We ran DFT (r2SCAN) on NaMnAs (space group P4/nmm) and found that its average Bader charge of Na is 0.83 e, its average Bader charge of Mn is 0.74 e and its average Bader charge of As is -1.56 e.